Computed values

HSEsol predicts that iron(II) oxide [I-4m2] has a magnetic moment of 0.00 μB per atom. SCAN predicts that ZrVSe4 [Pc] has a magnetic moment of 0.17 μB per atom. SCAN gives ScCrGa2 [Pmmm] (on the lattice of ScNbGa2) a magnetic moment of 0.82 μB per atom. DFT-r2SCAN gives Rb3B2V3O12 [P31m] a magnetic moment of 0.00 μB per atom.